First-principles data

Calculations on interstitial H in amorphous InGaZnO4 of low density (4.75 g/cm³) (168-atom sample no. 2) with DD-PBE0 + transition-state theory with r²SCAN prefactors (remark: a learned potential made the glass; the activation energy is too high, to judge by measurements) yield a log10 D (cm²/s) at 100 °C, q = +1 of -23.8, a log10 D (cm²/s) at 200 °C, q = +1 of -19.1, a log10 D (cm²/s) at 300 °C, q = +1 of -16.0 and a log10 D (cm²/s) at 400 °C, q = +1 of -13.8.